formula	space group	functional	remark	formation energy per atom [eV atom⁻¹]
tetragonal intermetallic FePtNiCu	I-4m2	MACE-MPA-0 (machine-learned potential)	-	-0.15
cubic cesium indium chloride (CsInCl3)	Pm-3m	MACE-MPA-0 (machine-learned potential)	-	-1.54
tetragonal yttrium manganese cobalt germanide (YMnCoGe2)	I-4m2	PET-OMat-S (machine-learned potential)	-	-0.55
VSn2Pt2S10	P-3m1	SevenNet-0 (machine-learned potential)	doubtful: it includes the strain energy of another functional's geometry	-0.41
ScAu2Zn	Fm-3m	DFT (LDA)	-	-0.67
rhombohedral titanium molybdenum carbide (Ti3MoC4)	R-3m	DFT-PBEsol	-	-0.73
tetragonal intermetallic Ni5In2Bi	I4/mmm	SCAN	doubtful: it includes the strain energy of another functional's geometry	0.18
rhombohedral KNaSrCaCl6	R3	AM05	doubtful: it includes the strain energy of another functional's geometry	-2.16
ZrWV2C4	C2/m	DFT (LDA)	doubtful: it includes the strain energy of another functional's geometry	-0.41
monoclinic strontium calcium oxide (SrCa4O5)	C2/m	RPA@r2SCAN	doubtful: it includes the strain energy of another functional's geometry	-3.17
monoclinic C2H9N4O4As	Cc	r2SCAN+rVV10	-	-0.63
monoclinic intermetallic Ag4Sn	C2/m	r2SCAN+SOC	-	0.03